First-principles data

- Ti(CH₃CH(CH₃)O)2 on Al-terminated Al₃Ti(110): rev-vdW-DF2 shortest bond from adsorbate Ti to surface Ti 2.61 Å, shortest bond from adsorbate Ti to surface Al 2.83 Å, shortest bond from adsorbate O to surface Al 1.93 Å, C-C bond length within the adsorbate 1.52 Å, Ti-O bond length within the adsorbate 1.97 Å, C-O bond length within the adsorbate 1.45 Å